Computed values

formula; case; theory; remark; result
amorphous InGaZnO_x (In/Ga/Zn molar ratio 1/3/6); Zn atom (bonded to 4 O at 1.94 to 2.04 Å), defect-free, melt-quenched sample 7; r2SCAN with semicore states; "such values missed their lab check; a learned potential made the glass"; ⁶⁷Zn NQCC (C_Q) 22.4 MHz
amorphous gallium-zinc oxide (1:2 Ga:Zn); "Zn atom (bonded to 4 O; 3.95 Å from the defect) at an O vacancy holding two H (charge +2; as one H on metal and a hydroxyl; the missing O was bonded to 1 Ga and 3 Zn; nearest metals Ga at 1.7 Å, Zn at 2.3 Å, Zn at 2.8 Å, Zn at 3.0 Å and Zn at 3.4 Å)"; HSE06 on r2SCAN geometries; "such values missed their lab check; a learned potential made the glass; the sign means little, as η is near 1"; ⁶⁷Zn NQCC (C_Q) -41.5 MHz
amorphous Ga-Zn oxide (Ga:Zn = 1:5); Zn atom (bonded to 4 O at 1.91 to 2.09 Å), defect-free, quenched sample 5; r2SCAN with semicore states; "such values missed their lab check; a learned potential made the glass"; ⁶⁷Zn NQCC (C_Q) -25.0 MHz
amorphous In-Ga-Zn oxide (In:Ga:Zn = 3:1:1); Zn atom (bonded to 4 O at 1.89 to 2.05 Å), defect-free, quenched sample 5; LAK on r2SCAN geometries; "such values missed their lab check; a learned potential made the glass"; ⁶⁷Zn NQCC (C_Q) 22.7 MHz
amorphous indium-zinc oxide (1:3 In:Zn); "Zn atom (with a share of the trapped electrons; neighbours O at 1.97, 2.09 and 2.12 Å; nearest metal In at 2.55 Å; 4.7 Å from the defect) at interstitial H (charge -1; as a hydroxyl; nearest metals In at 2.6 Å, Zn at 2.7 Å, In at 2.7 Å, Zn at 2.9 Å and Zn at 2.9 Å)"; r2SCAN meta-GGA; "such values missed their lab check; a learned potential made the glass; it may ionize in a larger cell; metals trap two of the electrons, and in HSE06 such forms are almost never as stable as charge +1; includes a lasting rearrangement of the glass"; "⁶⁷Zn NQCC (C_Q) 27.0 MHz; quadrupole asymmetry parameter η 0.67"
low-density non-crystalline InGaZnO₄ (mass density 5.24 g/cm³); "Zn atom (neighbours O at 1.94, 2.05 and 2.09 Å; H at 1.54 Å; nearest metal Ga at 2.70 Å; 1.54 Å from the defect) at an O vacancy with one H 2.5 Å away (charge -1; as H on metal; the missing O was bonded to 2 In and 2 Zn; the metals nearest to the vacant site are In at 1.7 Å, Zn at 1.8 Å, In at 2.1 Å, Zn at 2.3 Å and Ga at 3.4 Å)"; LAK on r2SCAN geometries; "such values missed their lab check; a learned potential made the glass; it may ionize in a larger cell; metals trap two of the electrons, and in HSE06 such forms are almost never as stable as charge +1; the sign means little, as η is near 1"; "⁶⁷Zn NQCC (C_Q) 41.8 MHz; quadrupole asymmetry parameter η 0.96"
amorphous InGaZnO_x (In/Ga/Zn molar ratio 2/3/1); "Zn atom (bonded to 4 O; 3.48 Å from the defect) at an O vacancy holding one H (charge +1; as H on metal; the missing O was bonded to 2 Ga and 1 Zn; nearest metals Ga at 1.7 Å, Ga at 1.7 Å, Zn at 2.6 Å, Ga at 3.5 Å and Zn at 3.5 Å)"; r2SCAN meta-GGA; "such values missed their lab check; a learned potential made the glass; includes a lasting rearrangement of the glass"; "⁶⁷Zn NQCC (C_Q) 12.0 MHz; quadrupole asymmetry parameter η 0.81"
amorphous Ga-Zn oxide (Ga:Zn = 2:1); "Zn atom (bonded to 4 O; 3.47 Å from the defect) at an O vacancy holding one H (charge +1; as H on metal; the missing O was bonded to 2 Ga and 1 Zn; nearest metals Ga at 1.9 Å, Zn at 2.0 Å, Ga at 2.5 Å, Ga at 2.5 Å and Zn at 3.5 Å)"; HSE06 on r2SCAN geometries; "such values missed their lab check; a learned potential made the glass; includes a lasting rearrangement of the glass"; ⁶⁷Zn NQCC (C_Q) -23.2 MHz